DFT results

melt-quenched amorphous Ge–Sb–Se (40 at.% Ge, 12 at.% Sb and 48 at.% Se)
functional: r2SCAN+rVV10
remark: a learned potential made the glass
dens.: 4.895 g/cc
tensile modulus: 28.7 GPa
mean coordination: 2.95
average bond length d_avg: 2.518 Å
formation energy: -0.110 eV atom⁻¹

melt-quenched amorphous Ag–Se (5 at.% Ag and 95 at.% Se)
functional: r2SCAN+rVV10
remark: a learned potential made the glass
dens.: 4.539 g/cc
tensile modulus: 15.3 GPa
mean coordination: 2.24
average bond length d_avg: 2.418 Å
formation energy: 0.0925 eV atom⁻¹

melt-quenched amorphous SiYOx (Si:Y = 89:11)
functional: r2SCAN+rVV10
remark: a learned potential made the glass
dens.: 2.540 g/cc
tensile modulus: 56.5 GPa
average cation CN: 4.15
average bond length d_avg: 1.709 Å
formation energy: -3.04 eV atom⁻¹

melt-quenched amorphous Sb–Se–S (33 at.% Sb, 44 at.% Se and 23 at.% S)
functional: r2SCAN+rVV10
remark: a learned potential made the glass
dens.: 4.729 g/cc
tensile modulus: 21.7 GPa
average bond length d_avg: 2.562 Å
formation energy: -0.130 eV atom⁻¹